Simulation summary

We ran transition-state theory with Eckart tunneling on PW6B95-D3(BJ)//ωB97X-D3(BJ) on the gas-phase protolysis SiH(N(CH3)2)(OCH3)2 + CH3OH → Si(N(CH3)2)(OCH3)3 + H2 (remark: the same calculation in ωB97M-V missed its lab check on rates) and found that its log₁₀ of the second-order rate constant (cm³ molecule⁻¹ s⁻¹) in the infinite-pressure limit at 100 °C is -30.1, its log₁₀ of the second-order rate constant (cm³ molecule⁻¹ s⁻¹) in the infinite-pressure limit at 200 °C is -27.0, its log₁₀ of the second-order rate constant (cm³ molecule⁻¹ s⁻¹) in the infinite-pressure limit at 300 °C is -25.0 and its log₁₀ of the second-order rate constant (cm³ molecule⁻¹ s⁻¹) in the infinite-pressure limit at 400 °C is -23.5. We ran transition-state theory with Eckart tunneling on PW6B95-D3(BJ)//ωB97X-D3(BJ) on the gas-phase silylation MoH2Cp2 + Si2Cl6 → MoH(SiCl3)Cp2 + SiHCl3 (remark: not checked against measurements; part of the path wasn't followed, so the barrier may be higher) and found that its log₁₀ of the second-order rate constant (cm³ molecule⁻¹ s⁻¹) in the infinite-pressure limit at 100 °C is -25.1, its log₁₀ of the second-order rate constant (cm³ molecule⁻¹ s⁻¹) in the infinite-pressure limit at 200 °C is -23.2, its log₁₀ of the second-order rate constant (cm³ molecule⁻¹ s⁻¹) in the infinite-pressure limit at 300 °C is -21.9 and its log₁₀ of the second-order rate constant (cm³ molecule⁻¹ s⁻¹) in the infinite-pressure limit at 400 °C is -21.0.